Calculated properties

compound, space group, method, result
VRuAg2, P4/nmm, r2SCAN, intensity reflection coefficient at 450 nm 62 %; intensity reflection coefficient at 550 nm 62 %; intensity reflection coefficient at 633 nm 63 %; intensity reflection coefficient at 650 nm 64 %
Ca3Zn3Al, C2/m, r2SCAN, Ca 3d contribution to N(EF) in states per eV per Ca atom 0.58; Zn 3d contribution to N(EF) in states per eV per Zn atom 0.007; Al 3p contribution to N(EF) in states per eV per Al atom 0.50
ScZrAu2Ga2, P-6m2, r2SCAN, plasma energy 3.15 eV; root mean square (RMS) electron velocity on the Fermi surface 3.13 ×10⁵ m/s; ρ0λ product 18.6 ×10⁻¹⁶ Ω m²; min. plasma freq. 2.79 eV; max. plasma freq. 3.76 eV; best-axis ρλ 12.1 ×10⁻¹⁶ Ω m²
TbNi4P2, P42/mnm, r2SCAN, electronic DOS at the Fermi energy 0.73 per eV per atom
BaSr2AgCl8, P-1, r2SCAN+rVV10 shifted to the HSE06 gap, refractive index in the long-wavelength limit 1.86; optical permittivity ε_opt 3.46; index of refraction at 589 nm 2.09; birefringence in the long-wavelength limit 0.234; 589 nm birefringence 0.577; direct absorption onset at α = 1 μm⁻¹ 1.62 eV
La2ScIn2, C2/m, r2SCAN, C11 60.8 GPa; C12 43.9 GPa; C13 29.9 GPa; C22 77.6 GPa; C23 38.6 GPa; C33 87.4 GPa
CsCaBiCl6, P312, r2SCAN+rVV10, average volume of cesium atoms by Bader partitioning 39.8 Å^3; average volume of calcium atoms by Bader partitioning 13.1 Å^3; average volume of bismuth atoms by Bader partitioning 20.4 Å^3; average volume of chlorine atoms by Bader partitioning 36.3 Å^3
Hf3Pd4, R-3, r2SCAN, intensity reflection coefficient at 450 nm 38 %; intensity reflection coefficient at 550 nm 43 %; intensity reflection coefficient at 633 nm 51 %; intensity reflection coefficient at 650 nm 52 %